First-principles data

PET-MAD-S 1.6+D3(BJ) (machine-learned potential) run on rhombohedral Ru₄Ge₃Pb (R3) finished: volume per atom = 15.3 Å³/atom
PET-MAD-S 1.6 (machine-learned potential) run on rhombohedral Bi (R-3m), +4.5% shear strain between [1-100] and [0001] (remark: doubtful: it relaxed to a cell whose proportions differ from the given one's by over 8%) finished: strain energy per atom = 2.051 meV per atom, shear stress = 0.393 GPa
DFT (PBE) run on orthorhombic Pt₃Al₃BC (Amm2) finished: formation energy from the elements = 0.13 eV per atom
DFT (PBE) run on hexagonal SrPbP (P-6m2), under 6 GPa pressure finished: ΔV/V0 = -12.45 %
DFT-LDA run on InN finished: lowest Γ-point phonon frequency excluding acoustic modes (imaginary reported as negative) = 85.24 cm⁻¹
DFT (PBEsol) run on YScInN3 (Imm2) finished: effective mass of electrons = 0.38 m₀
revPBE+D3 run on orthorhombic Cd₃HgSTe₃ (Imm2) finished: direction-averaged hole mass mh (harmonic mean) = 0.220 m₀
DFT (PBEsol) run on wurtzite GaSb (P6₃mc) finished: formation energy from the elements = -0.11 eV per atom [lab value: GaSb (F-43m): formation enthalpy = -0.217 eV/atom (298 K)]